Simulation summary

- clean Ir(111), band of the antisymmetric C-H stretch of CH2 bonded to C and Ir (one mode per cell) at the reacting site after the step Pt(MeCp)Me3 → C9H15Pt* + H* (Pt(MeCp)Me3 dissociates at a C-H bond of the ring's methyl), lateral cell size 1.0 nm²: r2SCAN+rVV10 (remark: not checked against measurements; the product may have lower forms) IR band intensity per simulation cell (electric field along the surface normal) 0.1 km/mol
- boundary diffusion of Ti in fcc Al along the Σ11 (113)[11̄0] symmetric tilt boundary: RPBE (remark: the same calculation in r2SCAN missed its lab check) energy difference between substitutional Ti and the most stable state of Ti there 0.00 eV, energy of the Ti–vacancy complex on Al sites above the most stable Ti configuration there 0.55 eV, energy difference between the Ti interstitial or interstitialcy and the most stable state of Ti there 1.48 eV
- aqueous cleavage of the Ge-O bond of GeH(GeH3)2-OH (a cluster model of germanium) by F⁻, 3 additional explicit waters, etchant concentration 1 mol/L, associative mechanism, alternative to the lowest-energy path located: ωB97M-V/C-PCM//B3LYP-D4 (remark: this method missed its lab check; rough, as a constrained structure stands in for a saddle) Gibbs energy of activation at 25 °C taken as the largest increase from the reactants or any preceding minimum 93.5 kJ mol⁻¹
- the reaction Ru(Me-amd)2(CO)2* → Ru(Me-amd)(CO)2* + Me-amd* on Al-terminated RuAl(100) precovered with 13.6 H per nm², 1.61 nm² cell, Me-amd: N,N'-dimethylacetamidinate: harmonic transition-state theory on r2SCAN+rVV10//rev-vdW-DF2 (remark: the same calculation in rev-vdW-DF2 missed its lab check on clean surfaces' barriers; the barrier may be far too high, as the path may not begin at the reactant's lowest pose; DFT didn't follow the whole path; may be too fast, as any rise to the separated fragments isn't counted) log10 kf(200 °C) in s⁻¹ 0.1, log10 kf(300 °C) in s⁻¹ 2.3, log10 kf(400 °C) in s⁻¹ 3.9
- hexagonal La₂O₃ (P3̄m1, No. 164), complex formed by a Si-for-La substitution and H in an interstitial position (Si_La–Hᵢ), charge -2, atom: O with 1 Si at 1.72 Å and 3 La at 2.50 to 2.77 Å, 1.7 Å from the defect: r2SCAN ΔSCF (remark: such values missed their lab check) O 1s XPS chemical shift vs. the equivalent site in the defect-free crystal 0.54 eV, O 1s core-level shift with respect to the site-averaged pristine bulk value 0.67 eV, initial-state term of ΔEB(O 1s) (defective minus perfect crystal, same site) 0.31 eV, final-state term of the O 1s CLS (referenced to the equivalent site in the defect-free bulk) 0.23 eV
- Zr (P6₃/mmc, No. 194), substitutional Mn solute on the Zr site at the (0001) deformation fault (I2): r²SCAN (remark: not checked against measurements) segregation energy at the site closest to the fault plane (negative = bound) -0.066 eV, ΔE_seg (most favorable site near the fault, negative = segregation favored) -0.124 eV
- amorphous oxide of Ga and Zn in the atomic ratio 5:1, O atom (bonded to 2 Ga and 1 Zn at 1.78 to 2.01 Å), defect-free, melt-quenched sample 4: r2SCAN with semicore states (remark: such values missed their lab check; a learned potential made the glass) nuclear quadrupole coupling constant C_Q of ¹⁷O 4.40 MHz
- CO* on Al/Cu-terminated θ-CuAl₂(101): rev-vdW-DF2 nearest surface Al distance from adsorbate C 2.04 Å, nearest surface Cu distance from adsorbate C 2.21 Å, nearest surface Al distance from adsorbate O 1.88 Å, C-O bond length of the adsorbed species 1.32 Å
- amorphous mixed oxide of indium, gallium and zinc in the atomic proportions 2:1:1, O atom (bonded to 2 Ga and 1 Zn; 2.94 Å from the defect) at interstitial H (charge +1; as a hydroxyl; nearest metals Ga at 2.4 Å, Ga at 2.6 Å, Ga at 2.8 Å, In at 3.1 Å and Zn at 3.1 Å): LAK on r2SCAN geometries (remark: such values missed their lab check; a learned potential made the glass; the sign means little, as η is near 1) nuclear quadrupole coupling constant C_Q of ¹⁷O 4.20 MHz
- tetragonal PbTiO₃ (P4mm, No. 99), Pd-for-Ti substitution (Pd_Ti): r2SCAN with HSE06 band edges ZPL energy for electron capture by the -1 charge state 1.70 eV, relaxation energy for electron capture in charge state -1 1.09 eV, mean phonon energy ħω for electron capture at q = -1 50 meV, lower bound on the Huang–Rhys factor S for electron capture in charge state -1 21.8, configuration-coordinate crossing-point barrier for electron capture by the -1 charge state 0.09 eV
- wurtzite GaN co-doped with Ca (12.5% of cation sites) and Sn (12.5% of cation sites), 0 GPa, one Ga₃₆Ca₆Sn₆N₄₈ quasirandom supercell, lowest of the unconstrained ferroelectric switching paths found, 48 formula units: HSE06 on r2SCAN+rVV10 geometries (remark: not checked against measurements) barrier height for polarization switching 78.7 meV per formula unit
- amorphous Ga-Zn oxide (Ga:Zn = 1:5), Zn atom (bonded to 4 O at 1.87 to 2.13 Å), defect-free, quenched sample 7: r2SCAN with semicore states (remark: such values missed their lab check; a learned potential made the glass) zinc-67 quadrupolar coupling C_Q 26.0 MHz
- BAs:Be (F-43m, [Be] = 2.3×10²¹ cm⁻³, 6.25% of the B sublattice), neutral dopants in a periodic supercell, undoped r2SCAN lattice parameters, without SOC: TASK on r2SCAN geometries (remark: the same calculation in HSE06 missed its lab check) calculated Eg(doped) − Eg(undoped), taken between host-like band edges -0.065 eV
- gaseous NiH(Me-amd), Me-amd: N,N'-dimethylacetamidinate: PBE0-D3(BJ)//ωB97X-D3(BJ) (remark: the singlet is spin-contaminated, so the true gap may be twice this) E(singlet) − E(triplet) 24.6 kJ mol⁻¹
- added Mo atom in a-Y₂O₃, charge state +1, EF at midgap, averaged over the lowest-energy site of each cell: DD-PBE0 on r2SCAN geometries (remark: not checked against measurements; a learned potential made the glass; the glass settled further in some cells) incorporation energy relative to an isolated Mo atom -3.24 eV
- 5-fold site on the ScF₃(100) surface, reaction Sc* + 3 F* + CH3CN(g) → Sc vacancy + ScF3(CH3CN)(g) at a top Sc atom (originally bonded to 5 F), lateral cell area of 1.62 nm²: RPBE//r2SCAN+rVV10 (remark: not checked against measurements; includes a rearrangement of the surface; the vacancy's form may be peculiar to r2SCAN+rVV10) overall reaction energy, normalised to the number of atoms removed 3.59 eV
- clean W(110), ordered monolayer of the sulfonic acid C18H38O3S (R-SO3H → RSO3* + ½ H2, R = octadecyl): r2SCAN+rVV10 on rev-vdW-DF2 geometries (remark: this kind of calculation missed its lab check) packing density with the lowest energy per molecule among 3.54, 4.04 and 4.72 4.72 molecules/nm²
- the reaction Hf(MeCp)2(NH3)* → Hf(MeCp)(NH3)* + (MeCp)* on Hf/N-terminated HfN(100): harmonic transition-state theory on RPBE//rev-vdW-DF2 log10 kf(200 °C) in s⁻¹ 13.0, log10 kf(300 °C) in s⁻¹ 13.1, log10 kf(400 °C) in s⁻¹ 13.1, log10 kb (s⁻¹ per site, unit coverages) at 300 °C 1.8
- quartz (SiO₂) (P3₂21, No. 154), complex formed by a Mg-for-Si substitution and K in an interstitial position (Mg_Si–Kᵢ), charge-state-specific ground-state geometry: HSE (remark: the supercell may bias an open shell's anisotropy; depends on the cell's size; not checked against measurements) change in defect formation energy at -1.5% volumetric strain under hydrostatic deformation, charge state 0 146 meV, change in defect formation energy at +1.5% volumetric strain under hydrostatic deformation, charge state 0 -134 meV, strain-induced shift in formation energy under -2% in-plane biaxial strain on (001), charge state q = 0 460 meV, formation energy at -1% strain under [100] uniaxial stress relative to the unstrained crystal, charge state 0, energetically most favourable orientation 41 meV, formation energy at +1% strain under [100] uniaxial stress relative to the unstrained crystal, charge state 0, energetically most favourable orientation -155 meV
- amorphous mixed oxide of indium, gallium and zinc in the atomic proportions 2:1:3, Zn atom (bonded to 4 O; 3.77 Å from the defect) at an O vacancy (charge +2; the missing O was bonded to 2 In and 2 Zn; nearest metals In at 2.3 Å, In at 2.6 Å, Zn at 2.7 Å, Zn at 3.0 Å and Zn at 3.1 Å): HSE06 on r2SCAN geometries (remark: such values missed their lab check; a learned potential made the glass) zinc-67 quadrupolar coupling C_Q -15.2 MHz
- C (Fd-3m), Be on C's site next to O on C's site, charge -1, spin 1/2, about Cs symmetry, nucleus: C with 4 C at 1.53 to 1.55 Å, 2.32 Å from the atom with the most spin, mean of 2 alike: PBEsol on HSE06 geometries isotropic HFCC for ¹³C 40.7 MHz, b(¹³C) (where A∥ = a + 2b) 4.29 MHz, local spin population from Voronoi analysis 0.039 electrons
- reactant-side complex (gas-phase protolysis, Mo(OH)₃F₃ + H₂O → Mo(OH)₄F₂ + HF), spin singlet: ωB97X-D3(BJ) d(H–F) for the bond formed by the reaction 1.94 Å, H-F MBO (bond formed on reaction) 0.03
- corundum (Al₂O₃), Ag-for-Al substitution (Ag_Al), N↑ − N↓ equivalent to 2 μB at q = 0 and 1 μB at q = -1: r²SCAN mass-weighted atomic displacement between the relaxed 0 and -1 charge states 1.79 amu^½ Å, max. atomic displacement, 0/-1 0.13 Å
- amorphous oxide of Ga and Zn in the atomic ratio 1:1, O atom (bonded to 1 Ga and 3 Zn; 2.84 Å from the defect) at interstitial H (charge -1; as H on metal; nearest metals Ga at 1.6 Å, Zn at 2.1 Å, Ga at 2.9 Å, Zn at 3.0 Å and Zn at 3.3 Å): HSE06 on r2SCAN geometries (remark: such values missed their lab check; a learned potential made the glass; usually not the lowest form at this charge) nuclear quadrupole coupling constant C_Q of ¹⁷O 2.49 MHz